HSE06 + spin-orbit coupling run on Ca2B2O5 [P21/c], electrons finished: thermoelectric power at 300 K and a carrier density of 1e+18 cm⁻³ = -409 μV K⁻¹, thermoelectric power at 300 K and a carrier density of 1e+19 cm⁻³ = -218 μV K⁻¹, thermoelectric power at 300 K and a carrier density of 1e+20 cm⁻³ = -71 μV K⁻¹
r2SCAN meta-GGA run on BaTe3O8 [C2/c, No. 15] finished: εs = 15
r2SCAN meta-GGA run on Ca2YSbO6 [Pc] finished: ωLO,max = 715 cm⁻¹
r2SCAN meta-GGA run on InPS4 [I-4, No. 82], 600 K finished: cubic anharmonicity of the forces at classical thermal amplitudes as a percentage of the harmonic term = 23, % of heat-carrying phonon scattering from 4ph processes = 26, percentage of lattice thermal conductivity from wave-like tunnelling = 5
r²SCAN + spin-orbit coupling run on BiAgP2S6 [P-1, No. 2], positive charge carriers (holes) (remark: The undoped crystal's own electrons and holes change the coefficient by 10 μV/K or more up to 10¹⁸ per cm³ at 900 K, and the second set's often at heavier doping and lower temperature too. Those values hang on the gap, and on giving electrons and holes the same relaxation time. r2SCAN usually makes a gap too narrow. HSE06 gives these bands a gap of 1.56 eV) finished: maximum power factor per unit relaxation time (PF/τ) at 300 K = 7.4 ×10¹⁰ W/(m K² s), maximum power factor per unit relaxation time (PF/τ) at 600 K = 12 ×10¹⁰ W/(m K² s), maximum power factor per unit relaxation time (PF/τ) at 900 K = 13 ×10¹⁰ W/(m K² s)
r2SCAN meta-GGA run on YZrO3 [C2] finished: Y root mean square displacement (1D RMSD) at 298 K = 0.061 Å, Zr root mean square displacement (1D RMSD) at 298 K = 0.066 Å, O root mean square displacement (1D RMSD) at 298 K = 0.075 Å
PBEsol + spin-orbit coupling run on Mo3Ta [Immm, No. 71] finished: energy of the highest-frequency phonon mode = 33 meV
r²SCAN+rVV10 run on ZnCaBaSb2 [Cmc21, No. 36], 600 K finished: cubic anharmonicity of the forces at classical thermal amplitudes as a percentage of the harmonic term = 28, % of heat-carrying phonon scattering from 4ph processes = 16, percentage of lattice thermal conductivity from wave-like tunnelling = 15
r2SCAN meta-GGA run on Rb2Hf3OF12 [R-3m] finished: Rb c-axis RMS displacement at 298 K = 0.148 Å, root-mean-square displacement of rubidium perpendicular to the c axis at 298 K = 0.135 Å, Hf c-axis RMS displacement at 298 K = 0.077 Å, root-mean-square displacement of hafnium perpendicular to the c axis at 298 K = 0.063 Å, O c-axis RMS displacement at 298 K = 0.101 Å, root-mean-square displacement of oxygen perpendicular to the c axis at 298 K = 0.067 Å
HSE06 + spin-orbit coupling run on ZnSr2PN [P21/m, No. 11] finished: intrinsic σ/τ along the most conductive axis at 900 K = 0.00085 ×10¹⁸ per Ω m s, intrinsic conductivity per relaxation time σ/τ at 900 K along the second most conductive axis = 0.00019 ×10¹⁸ per Ω m s, intrinsic conductivity per relaxation time σ/τ at 900 K along the least conductive axis = 9.7e-05 ×10¹⁸ per Ω m s
r2SCAN meta-GGA run on MnCoGe [Pnma], at 600 K finished: cutoff frequency for 50% of the phonon heat transport = 67 cm⁻¹, cutoff frequency for 90% of the phonon heat transport = 196 cm⁻¹
HSE06 + spin-orbit coupling run on CdMg5O6 [C2/m, No. 12], positive charge carriers (holes) finished: thermoelectric power at 600 K and a carrier density of 1e+18 cm⁻³ = 657 μV K⁻¹, thermoelectric power at 600 K and a carrier density of 1e+19 cm⁻³ = 459 μV K⁻¹, thermoelectric power at 600 K and a carrier density of 1e+20 cm⁻³ = 267 μV K⁻¹, thermoelectric power at 600 K and a carrier density of 1e+21 cm⁻³ = 117 μV K⁻¹
r²SCAN + spin-orbit coupling run on BiGaNi2Hf2 [I-42d, No. 122] (remark: The undoped crystal's own electrons and holes change the coefficient by 10 μV/K or more up to 10¹⁹ per cm³ at 600 K and up to 10²⁰ at 900 K, and the second set's often at heavier doping and lower temperature too. Those values, of which some even have their sign reversed, hang on the gap, and on giving electrons and holes the same relaxation time. HSE06 gives these bands a gap of 0.42 eV) finished: intrinsic conductivity normalised by the relaxation time τ at 300 K = 0.00052 ×10¹⁸ per Ω m s, intrinsic conductivity normalised by the relaxation time τ at 600 K = 0.13 ×10¹⁸ per Ω m s, intrinsic conductivity normalised by the relaxation time τ at 900 K = 1.1 ×10¹⁸ per Ω m s
r2SCAN meta-GGA run on CrLaAsO [P4/nmm, No. 129] finished: formation energy per atom = -2.0 eV per atom
r2SCAN meta-GGA run on AlGaP2 [R3m, No. 160] finished: ωLO,max = 475 cm⁻¹
r²SCAN + spin-orbit coupling run on C3H5LiO2 [P21/c, No. 14], positive charge carriers (holes) (remark: The holes are so heavy that they may hop rather than move in bands, which the calculation assumes) finished: thermoelectric power at 600 K and a carrier density of 1e+18 cm⁻³ = 879 μV K⁻¹, thermoelectric power at 600 K and a carrier density of 1e+19 cm⁻³ = 681 μV K⁻¹, thermoelectric power at 600 K and a carrier density of 1e+20 cm⁻³ = 482 μV K⁻¹, thermoelectric power at 600 K and a carrier density of 1e+21 cm⁻³ = 285 μV K⁻¹
r²SCAN+U run on RbMoO(PO4)Cl [P4/nmm] finished: averaged Rb self-IFC = 30 N/m, averaged Mo self-IFC = 607 N/m, averaged P self-IFC = 988 N/m, averaged O self-IFC = 340 N/m, averaged Cl self-IFC = 60 N/m
r²SCAN+rVV10 run on CsErZnSe3 [Cmcm] finished: RMS atomic displacement (Cs, a axis, 298 K) = 0.131 Å, RMS atomic displacement (Cs, b axis, 298 K) = 0.128 Å, Cs c-axis RMS displacement at 298 K = 0.174 Å, RMS atomic displacement (Er, a axis, 298 K) = 0.090 Å, RMS atomic displacement (Er, b axis, 298 K) = 0.119 Å, Er c-axis RMS displacement at 298 K = 0.090 Å
r²SCAN + spin-orbit coupling run on alpha-PbO2, positive charge carriers (holes) (remark: The undoped crystal's own electrons and holes change the coefficient by 10 μV/K or more up to 10²¹ per cm³ at 300 K, up to 10²¹ at 600 K and up to 10²¹ at 900 K, and the second set's often at heavier doping and lower temperature too. Those values, of which some even have their sign reversed, hang on the overlap, and on giving electrons and holes the same relaxation time. r2SCAN can close a real gap) finished: maximum power factor per unit relaxation time (PF/τ) at 300 K = 17 ×10¹⁰ W/(m K² s), maximum power factor per unit relaxation time (PF/τ) at 600 K = 8.5 ×10¹⁰ W/(m K² s), maximum power factor per unit relaxation time (PF/τ) at 900 K = 0.48 ×10¹⁰ W/(m K² s)
r2SCAN meta-GGA run on D019 Rh3Mo [P63/mmc, No. 194], molybdenum 3d core state, reference: molybdenum, in space group 229 finished: electron binding energy with the Fermi level taken as zero = 228.36 eV, core-level shift (CLS) = 0.46 eV, initial-state contribution to the core-level shift = 0.71 eV, final-state screening contribution to the chemical shift = -0.26 eV
HSE06 hybrid DFT run on half-Heusler SnAuTm, negative charge carriers (e⁻) finished: thermoelectric power at 600 K and a carrier density of 1e+18 cm⁻³ = -5 μV K⁻¹, thermoelectric power at 600 K and a carrier density of 1e+19 cm⁻³ = -94 μV K⁻¹, thermoelectric power at 600 K and a carrier density of 1e+20 cm⁻³ = -195 μV K⁻¹, thermoelectric power at 600 K and a carrier density of 1e+21 cm⁻³ = -61 μV K⁻¹
r2SCAN meta-GGA run on tau-Al3Co20B6, 300 K finished: cutoff frequency for 50% of the phonon heat transport = 80 cm⁻¹, cutoff frequency for 90% of the phonon heat transport = 167 cm⁻¹
r²SCAN+rVV10 run on YSbS3 [P21/m, No. 11], 600 K finished: phonon frequency below which 50% of the heat is carried for a grain size of 100 nm = 59 cm⁻¹, phonon frequency below which 90% of the heat is carried for a grain size of 100 nm = 168 cm⁻¹
r2SCAN meta-GGA run on Lu2S3 [R-3c, No. 167] finished: E_hull = 16 meV/atom, cohesive energy = 5.81 eV per atom, crystal density = 6.26 g/cm3; vs observed: density 6.26 g/cm³ (rhombohedral, 298 K)